{"compound": "InAlP2(P-4m2):Te_P 6.25%, 1.4×10²¹ cm⁻³", "system": "ordered alloy, periodic array of neutral dopants, at the undoped r2SCAN lattice, no spin-orbit coupling", "method": "r²SCAN", "remark": "the same calculation in HSE06 missed its lab check", "electron effective mass from the plasma frequency (undoped host, rigid bands, same n) [m_e]": 0.446, "unscreened Drude plasma frequency of the pure host with equivalent rigid-band electron doping [eV]": 2.05}
{"compound": "2H-MoS2 (P63/mmc) with Re on 3.12% of the Mo sites (5.8×10²⁰ cm⁻³)", "system": "bulk layered crystal, periodic array of neutral dopants, at the undoped r2SCAN+rVV10 lattice, no spin-orbit coupling", "method": "r2SCAN on r2SCAN+rVV10 geometries", "remark": "the same calculation in HSE06 missed its lab check", "electron effective mass from the plasma frequency (undoped host, rigid bands, same n) [m_e]": 0.702, "unscreened Drude plasma frequency of the pure host with equivalent rigid-band electron doping [eV]": 1.06}